Calculated properties

amorphous Ga-Zn-O with Ga:Zn = 1:1, O atom (neighbours Ga at 1.82 Å (which has 4 O), Zn at 1.93 Å (4 O), Zn at 1.97 Å (3 O); 3.02 Å from the defect) at interstitial H (charge -1; as H on metal; nearest metals Zn at 1.6 Å, Zn at 1.8 Å, Ga at 2.8 Å, Zn at 2.9 Å and Zn at 2.9 Å); r2SCAN ΔSCF (remark: not checked against measurements; a learned potential made the glass; usually not the lowest form at this charge; without the cell's charged background, about 0.2 eV higher per unit of positive charge); core-level O 1s binding-energy shift (relative to its element's mean in the defect-free film) -0.61 eV
single Nb atom adsorbed on the pristine β-Si3N4(0001) surface, unreacted with the surface; r2SCAN+rVV10 (remark: this method missed its lab check; rests on an intact structure that is metastable against reacting with the surface; the surface is metastable, as it has a lower form); binding energy against the free atom (positive if bound) 6.96 eV
titanium aluminide (TiAl) (P4/mmm, No. 123), diffusion of interstitial argon; r2SCAN (remark: not checked against measurements; run without spin, though r2SCAN would give the crystal moments; reaching this path from the most stable site may cost more); migration barrier for diffusion within the (001) plane (without zero-point energy) 1.18 eV; migration barrier for diffusion within the (001) plane (with zero-point energy) 1.16 eV
gaseous GaH3; ωB97X-D3(BJ); dipole moment 0.00 D
corundum (alumina), silver interstitial, charge 0, spin 1/2, about C3 symmetry, nucleus: O with 3 Al at 1.80 to 1.90 Å and 1 Ag at 2.22 Å, 2.46 Å from the atom with the most spin, mean of 3 alike; HSE06 (remark: this charge is never the stable one); principal ¹⁷O hyperfine value (smallest in size) -134 MHz; principal ¹⁷O hyperfine value (middle in size) -135 MHz; principal ¹⁷O hyperfine value (largest in size) -182 MHz; core-polarization part of the isotropic ¹⁷O hyperfine coupling 10.9 MHz
silicon carbodiimide nitride (Si2CN4) (Aea2, No. 41), phosphorus interstitial; r2SCAN; Bader charge of the P atom (defect charge -3) 0.79 e
hydrogen interstitial defect in a-Sn-Zn-O, Sn/Zn = 1/1, structure 5, 155 atoms per cell; HSE06 (relaxed in HSE06) (remark: a learned potential made the glass; the activation energy is too high, to judge by measurements on In-Ga-Zn oxides); long-range migration barrier from the deepest site (charge +1) 1.24 eV
gaseous Ru(CO)3(NCMe), name: (acetonitrile)tricarbonylruthenium; ωB97M-V//ωB97X-D3(BJ); change in the anion's energy on relaxing from the neutral's geometry (the anion is rearranged) -0.63 eV
HZO (HfZrO4) (Pc, No. 7), silicon on the hafnium site, spin magnetic moments of 1 and 0 μB in charge states -1 and -2, respectively; HISS (remark: such values missed their lab check); relaxation energy (charge -1, from the geometry of charge -2) 1.48 eV; Huang Rhys factor (charge -1, from the geometry of charge -2) 31; effective phonon energy (charge -1, along the -1/-2 configuration coordinate) 43 meV; relaxation energy (charge -2, from the geometry of charge -1) 1.18 eV; Huang Rhys factor (charge -2, from the geometry of charge -1) 26; effective phonon energy (charge -2, along the -1/-2 configuration coordinate) 39 meV
CoSi2(111) (bare, Si-Co-Si termination), surface Co atom (bonded to 7 Si, and to I of the adsorbate; 0.5 Å below the adsorbate-free surface's top heavy atom; one of 3 alike) beside intact adsorbed SiI4, coverage 0.91 × 10¹⁴ cm⁻²; r2SCAN ΔSCF on r2SCAN+rVV10 geometries (remark: its lab check passed, but had no case like this; at best metastable, as a reacted form is lower); core-level Co 2p3/2 binding-energy shift (relative to the substrate's own line) -0.27 eV; initial-state part of the Co 2p3/2 shift (relative to the substrate's own line) -0.12 eV; final-state (screening) part of the Co 2p3/2 shift (relative to the substrate's own line) -0.15 eV
amorphous Ga-Zn oxide (Ga:Zn = 2:1), O atom (bonded to 3 Ga; 2.86 Å from the defect) at an O vacancy with one H 2.6 Å away (charge -1; as H on metal; the missing O was bonded to 3 Ga; the metals nearest to the vacant site are Ga at 1.4 Å, Ga at 1.6 Å, Ga at 2.2 Å, Ga at 3.4 Å and Zn at 3.4 Å); r2SCAN (remark: not checked against measurements; a learned potential made the glass; metals trap two of the electrons; without the cell's charged background, about 0.2 eV higher per unit of positive charge; with the core hole its sign may differ); initial-state O 1s binding-energy shift (relative to its element's mean in the defect-free film) -0.21 eV; initial-state O 1s binding-energy shift (relative to the same atom without the defect) -0.11 eV
clean In-adatom InN(0001)-(2×2) surface, reaction Si2H6(g) → SiH3* + SiH3* (dissociative adsorption; SiH3 goes to the In adatom and SiH3 to the In rest atom) at an adatom and the nearest rest atom (bare In and bare In), in-plane supercell area 1.30 nm²; r2SCAN+rVV10 (remark: this method missed its lab check on barriers; a lower path may exist; its electronic state is in doubt; the surface has already gained unpaired spins); activation barrier (from the adsorbed state) 1.06 eV; overall barrier (largest rise from any state to a later one) 1.06 eV
amorphous indium gallium zinc oxide with an atomic ratio of In:Ga:Zn = 2:1:2, O atom (bonded to 2 In, 1 Ga and 1 Zn; 2.67 Å from the defect) at an O vacancy (charge +2; the missing O was bonded to 2 In and 1 Zn; nearest metals In at 2.3 Å, Zn at 2.6 Å, Zn at 2.8 Å, In at 2.9 Å and Zn at 3.2 Å); r2SCAN (remark: such values missed their lab check; a learned potential made the glass); quadrupole coupling C_Q of ¹⁷O -1.79 MHz; field-gradient asymmetry η 0.68
bare Rh(111), N atom (bonded to 2 C and Al, and to Rh of the surface; one of 3 alike) of intact adsorbed Al(NMe2)3, coverage 1.01 per nm²; r2SCAN ΔSCF on r2SCAN+rVV10 geometries (remark: its lab check passed, but had no case like this); core-level N 1s binding energy (from the Fermi level, calibrated to one measured line) 398.61 eV
gaseous Pd(hfac), name: (hexafluoroacetylacetonato)palladium; G0W0@ωB97X-D3(BJ)//ωB97X-D3(BJ) (remark: not checked against measurements); binding energy of occupied level 1 (counted from the highest, with levels of like energy grouped) 9.5 eV; binding energy of occupied level 2 (counted from the highest, with levels of like energy grouped) 9.5 eV; binding energy of occupied level 3 (counted from the highest, with levels of like energy grouped) 9.8 eV; binding energy of occupied level 4 (counted from the highest, with levels of like energy grouped) 10.3 eV; binding energy of occupied level 5 (counted from the highest, with levels of like energy grouped) 10.6 eV; binding energy of occupied level 6 (counted from the highest, with levels of like energy grouped) 10.7 eV
NiAl (Pm-3m), Cl-O pair (Cl on Ni's site and O off-centre on a vacant Ni site), CsCl type structure, 108-site supercell, 3.03 Å apart, on lattice sites 2.86 Å apart, sharing no host neighbours, O beside 4 Al and 1 Ni; RPBE on rescaled r2SCAN geometries (remark: not checked against measurements; may include binding to the vacancy beside O; the interaction reaches far, so further shells and periodic images may matter); binding energy (positive if they attract) 0.571 eV